With DFT (LDA), we obtain for AlHg₂CsTe₄ (I222) a calculated minimum direct energy gap of 1.187 eV. With hybrid DFT (HSE06), we obtain for WCoCu4 (F-43m) a magnetic moment of 0.19 μB per atom.